DFT results

Q: What does rev-vdW-DF2 give for the elementary step CH₃CH₂CH* → CH₃CH₂C* + H* on the Ni-terminated (100) surface of δ-Ni₂Si (axes b < a < c) (remark: this method missed its lab check)?
A: The barrier height from the adsorbed reactant to the transition state is 0.69 eV.

Task: estimate the optB88-vdW//rev-vdW-DF2 result for CH₃Br on tetragonal WSi₂(112) with Si termination (remark: the same calculation in rev-vdW-DF2 missed its lab check).
Answer: adsorbate binding energy (negative = attractive) -0.46 eV and formation energy relative to CH₄(g), HBr(g) and H₂(g) 0.27 eV

Task: estimate the LAK on r²SCAN geometries result for an O atom (bonded to 1 In and 2 Ga; 2.61 Å from the defect) at an O vacancy holding one H (charge -1; as H on metal; the missing O was bonded to 2 In and 1 Ga; nearest metals In at 1.9 Å, In at 2.5 Å, Ga at 3.1 Å, Ga at 3.7 Å and Ga at 3.8 Å) in amorphous-phase InGaZnO₄ (remark: such values missed their lab check; a learned potential made the glass; it may ionize in a larger cell; metals trap two of the electrons, and in HSE06 such forms are almost never as stable as charge +1).
Answer: ¹⁷O quadrupole coupling C_Q (eQV_zz/h) 6.53 MHz

Q: What does harmonic transition-state theory on RPBE//rev-vdW-DF2 give for the reaction Al(CH3CH(CH2)CH3)2(N(CH3)2)* → Al(CH3CH(CH2)CH3)(N(CH3)2)* + CH3CH(CH2)CH3* on Al/Sc-terminated Al3Sc(111)?
A: The log10(k_f/s⁻¹) at 200 °C is 7.0, the log10(k_f/s⁻¹) at 300 °C is 8.1, the log10(k_f/s⁻¹) at 400 °C is 8.8, the base-10 logarithm of the per-site reverse rate constant in s⁻¹ at 300 °C and unit coverages is 4.6 and the log10 of the reactive sticking coefficient at 300 °C is -11.7.

Task: estimate the PBEsol result for the band of the symmetric Si-H stretch of SiH3 bonded to Ge (one mode per cell) at the reacting site before the step SiH3* → SiH* + H2(g) (at two bonded surface atoms (Ge-SiH3 and Ge-H)) on H/Si(110) (H-capped everywhere but the reacting site) (cell covering 1.3 square nanometres) (remark: not checked against measurements; rough, from few k-points).
Answer: in-plane infrared intensity I_x + I_y per cell 1.0 km/mol

Q: What does HSE06 give for an O monovacancy in rhombohedral perovskite lanthanum aluminate (most stable configuration of each charge state) (remark: rough, as the host's stress is far from linear; not checked against measurements)?
A: The relaxation volume of the defect with charge +2, electron chemical potential at the VBM is 0.4 Å3, the relaxation volume in charge state +2 with the Fermi level at the conduction band minimum is -2.6 Å3, the strain derivative of the defect formation energy, dE_f/dε, for biaxial tension in the (001) plane, q = +2, E_F at the VBM is 8 meV/%, the lowest slope of formation energy vs. tensile strain among defect orientations, uniaxial stress along [100], charge +2, Fermi level at the valence band maximum is -3 meV/% and the maximum strain derivative of the defect formation energy over orientations, uniaxial tension along [100], charge state +2, Fermi level at the VBM is 4 meV/%.

Task: estimate the detailed balance with unit sticking on optB88-vdW//rev-vdW-DF2 result for CH3CHCH2 adsorbed on Ir(211) (remark: the same calculation in rev-vdW-DF2 missed its lab check on binding energies).
Answer: lg(k_des/s⁻¹) at T = 200 °C -3.0, lg(k_des/s⁻¹) at T = 300 °C 0.5 and lg(k_des/s⁻¹) at T = 400 °C 2.9

Task: estimate the PBEsol result for a 4-atom Mo cluster on bare θ-TaN(0001), ending in Ta (lowest flat-lying form).
Answer: r_min(Mo-Mo) within the cluster 2.38 Å, min. distance to a surface tantalum atom 2.58 Å, sum of the Bader charges of the cluster atoms -1.05 e, net Hirshfeld spin moment of the cluster 0.0 μ_B and adhesion energy relative to the free cluster frozen in its supported geometry (positive = bound) 15.58 eV

Task: estimate the HSE06 result for Al-site Bi in zinc-blende aluminum arsenide (space group F4̄3m).
Answer: max. stable charge state q 2 e and minimum stable charge q_min 0.00 e

Q: What does ωB97X-D3(BJ) give for the MoCl₅ + C₆H₅OH → Mo(OC₆H₅)Cl₄ + HCl transition state (gas phase) (doublet path; second reactant: a molecular model of a phenolic hydroxyl; surface modeled: an oxidised carbon mask, or a resist)?
A: The r(H–Cl) for the bond being formed is 1.45 Å and the forming-bond H-Cl Mayer BO is 0.64.

Task: estimate the r²SCAN+rVV10 result for the reaction HBr(g) → HBr(surface, split or whole) on initially bare InP(110), after adsorbing 4.1 HBr per nm² (1.47 nm² cell) (remark: this method missed its lab check on metals).
Answer: average reaction energy from zero to this coverage -1.94 eV and mean reaction energy between 2.0 nm⁻² and this coverage -2.01 eV

Task: estimate the r²SCAN+rVV10 result for single Al atom on freestanding h-BN monolayer with a 21.8° tilt grain boundary of pentagon-heptagon (5-7) pairs containing N-N bonds (remark: not checked against measurements; a trap on the path costs more to leave; from below, a trap on the path costs more to leave; the highest hop lies on one face, not in the crossing).
Answer: through-layer migration barrier for an atom landing on the upper face, relative to its landing site 0.52 eV and through-layer migration barrier for an atom landing on the lower face, relative to its landing site 0.55 eV

Task: estimate the r²SCAN+rVV10 result for WZ GaN(0001) between (0001)-oriented ruthenium plates with no voltage across them (8 cation planes thick, hcp Ru strained to fit the film, abrupt single-domain model, planes counted from the interface that the polarization points away from) (remark: not checked against measurements).
Answer: average atoms-in-molecules (AIM) charge per cation in cation layer 7 1.61 e and average atoms-in-molecules (AIM) charge per cation in cation layer 8 1.28 e

Q: What does CCSD(T)//ωB97X-D3(BJ) give for the gas-phase dissociative ionization e⁻ + TiCp(OH) → Ti(OH) + Cp⁺ + 2 e⁻ (remark: not checked against measurements; a ground state's spin is unsure)?
A: The thermochemical threshold at 0 K is 13.24 eV.

Q: What does r2SCAN give for a threefold-coordinated Si atom with one dangling bond and three C neighbours, near the interface between SiO₂ and 4H-SiC(11̄00) (0.2 Å into the 4H-SiC from interface 1, total charge 0, reaction: Si• + H2 → Si-H + H) (remark: one path at one site in one model; a doubtful saddle; no saddle lies above both ends; the same calculation in HSE06 missed its lab check)?
A: The forward activation energy is 0.91 eV.

Q: What does PBE0-D3(BJ)//ωB97X-D3(BJ) give for the gas-phase dissociative ionization e⁻ + AsH2(NEt2) → AsH2⁺ + NEt2 + 2 e⁻ (remark: not checked against measurements)?
A: The thermochemical threshold at 0 K is 11.60 eV.

Task: estimate the r²SCAN+rVV10 result for one Ne atom in vitreous AlN (transition structure at the limiting constriction of one cell, 4 Al/4 N ring, centered 1.68 Å from the closest atom of the pristine network, d_min(Ne–Al) = 2.04 Å) (remark: a learned potential made the glass; bonds of the glass change).
Answer: largest harmonic wavenumber of the guest species with the host immobilized 530 cm⁻¹ and ω_harm of the guest (2nd highest mode, fixed host) 350 cm⁻¹

Task: estimate the a collision-limit estimate on PBE0-D3(BJ) result for the gas-phase reaction TiCl3(OtBu) → TiCl2(OtBu) + Cl (remark: not checked against measurements).
Answer: log10 of an upper bound on the high-pressure rate constant in s⁻¹ at 200 °C -25.2, log10 of an upper bound on the high-pressure rate constant in s⁻¹ at 300 °C -17.7 and log10 of an upper bound on the high-pressure rate constant in s⁻¹ at 400 °C -12.5

Task: estimate the r²SCAN-D4//ωB97X-D3(BJ) result for the gas-phase dissociative ionization e⁻ + AlMe3(OH2) → AlMe2(OH2) + CH3⁺ + 2 e⁻ (remark: not checked against measurements).
Answer: thermochemical threshold at 0 K 13.53 eV

Q: What does vdW-DF2 give for AsH₃ on Ru(0001)-(1×1)-H with H in fcc hollow sites (0.99 intact molecules per nm²) (remark: not checked against measurements)?
A: The electronic adsorption energy ΔE_ads, exothermic negative is -0.20 eV.

Task: estimate the PBEsol + a wind-force scattering model result for the exchange of a host Si atom with a neighboring Si vacancy in osmium monosilicide (OsSi) (space group Pm3̄m) (jump vector (1, 0, 0) in fractional coordinates, jump length 2.94 Å) (remark: the same calculation in r2SCAN missed its lab check; the scattering model may not suit this case; the calculated sign isn't robust; its sign is often wrong in transition metals).
Answer: electron-wind coefficient K = Z*_wind ρ for current along the jump (negative for a push along the electron flow) -12 μΩ cm

Q: What does HSE06 on r²SCAN geometries give for a Ga atom (bonded to 4 O; 2.82 Å from the defect) at interstitial H (charge -1; as a hydroxyl; nearest metals Zn at 2.3 Å, Ga at 2.4 Å, Zn at 2.7 Å, In at 2.8 Å and Ga at 2.8 Å) in amorphous mixed oxide of indium, gallium and zinc in the atomic proportions 3:1:2 (remark: such values missed their lab check; a learned potential made the glass; it may ionize in a larger cell; metals trap two of the electrons, and in HSE06 such forms are almost never as stable as charge +1; includes a lasting rearrangement of the glass; the sign means little, as η is near 1)?
A: The NQCC C_Q for Ga-71 is -11.2 MHz.

Task: estimate the r²SCAN+rVV10 result for the band of the torsion of OH bonded to Si (the higher in wavenumber of 2 such; one mode per cell) at the reacting site after the step O-H* + SiPh(OMe)3 → O-SiPh(OMe)2* + MeOH on low-cristobalite SiO₂(101) (single-silanol coverage: 4.9 nm⁻²) (cell covering 1.6 square nanometres) (remark: not checked against measurements; the product may have lower forms).
Answer: IR intensity per cell with the field normal to the surface 0.8 km/mol

Task: estimate the PBEsol on r²SCAN geometries result for Re_Ti substitutional defect in amorphous TiN (site average) (remark: not checked against measurements; a learned potential made the glass; sites were chosen for an easy hop of the host's atom).
Answer: vacancy binding energy, E_b, with a neighbouring Ti vacancy (positive if attractive) 0.02 eV, vacancy exchange barrier with a neighboring Ti vacancy 1.52 eV and ΔE_a vs Ti self-diffusion, vacancy hop (barrier difference − binding) 0.37 eV

Task: estimate the r2SCAN result for an O atom (bonded to 4 In; 3.27 Å from the defect) at an O vacancy (charge 0; the missing O was bonded to 1 In, 2 Ga and 1 Zn; nearest metals Ga at 1.6 Å, In at 1.7 Å, Ga at 2.5 Å, Zn at 2.6 Å and In at 3.8 Å) in amorphous mixed oxide of indium, gallium and zinc in the atomic proportions 1:2:1 (remark: not checked against measurements; a learned potential made the glass; with the core hole its sign may differ).
Answer: initial-state chemical shift of the O 1s binding energy from its mean in the defect-free film 0.00 eV and initial-state contribution to the O 1s binding energy shift, referenced to the same atom with no defect present 0.03 eV

Task: estimate the ωB97M-V//ωB97X-D3(BJ) result for the AsO₂ + Cl channel of gas-phase AsO₂Cl dissociation (remark: not checked against measurements).
Answer: BDE(0 K) 2.59 eV

Q: What does RPBE + dilute-defect thermodynamics give for a Rh monovacancy in Rh₂Si (space group Pnma) (Wyckoff site of multiplicity 4 (.m.), energetically most favorable such form identified) (remark: the same calculation in r2SCAN missed its lab check on diffusion in compounds)?
A: The E_f^eff (300 °C, stoichiometric) is 1.33 eV, the Arrhenius formation energy at 300 °C in Rh-rich material (0.2 at.% excess Rh) is 1.78 eV and the Arrhenius formation energy at 300 °C in Si-rich material (0.2 at.% excess Si) is 0.48 eV.

Q: What does HSE06 on r²SCAN+rVV10 geometries give for an unsupported w-ZnO(0001) film (P6_3mc, 3 cation layers) (2×2 cell, with 1 × (O²⁻ added on the positive face and O²⁻ taken off on the negative face) per 36 Å² cell) (remark: not checked against measurements; the k-mesh can miss a band edge)?
A: The ionization potential of the positively poled surface is 6.69 eV, the IP (P⁻ surface) is 6.79 eV, the P+ surface electron affinity is 5.10 eV, the E_ea (negatively polarised face) is 5.20 eV and the calculated E_g (counting any surface states) is 1.59 eV.

Q: What does scalar-relativistic LDA give for the La + Ir system (two neutral atoms in free space) (lowest state found, E(AB) − E(A) − E(B)) (remark: not checked against measurements)?
A: The V(r = 0.4 Å) is 9032.6 eV, the V(r = 0.45 Å) is 6291.9 eV, the V(r = 0.5 Å) is 4531.5 eV, the V(r = 0.6 Å) is 2491.5 eV, the V(r = 0.7 Å) is 1419.8 eV and the V(r = 0.8 Å) is 844.0 eV.

Q: What does HSE06 (relaxed in HSE06) give for amorphous indium gallium zinc oxide (In:Ga:Zn = 5:1:6 in atomic ratio) with interstitial fluorine (fluoride site in the -1 state, F–cation distances 1.99 Å (Zn) and 2.06 Å (In), E_F at the CB edge, ref. ½F₂) (remark: a learned potential made the glass; not checked against measurements; one site in one model)?
A: The energy of formation for charge state -1 is -2.91 eV.

Q: What does HSE06 give for wurtzite AlN with Zn on 8.33% of the cation sites and V on 4.17% of the cation sites (stress-free, one quasi-random Al42Zn4V2N48 cell)?
A: The open-circuit longitudinal sound velocity along the c axis is 10.30 km s⁻¹.

Task: estimate the RPBE on PBEsol geometries result for gold replacing molybdenum at the 71-degree mixed (1/2)⟨111⟩ dislocation in molybdenum (Mo) (space group Im3̄m) (b = 1/2⟨111⟩, ξ ∥ ⟨111⟩, (110) glide plane, defect repeated periodically every 8.1 Å along the line) (remark: the same calculation in r2SCAN missed its lab check in other metals).
Answer: defect–dislocation binding energy, positive for attraction 1.02 eV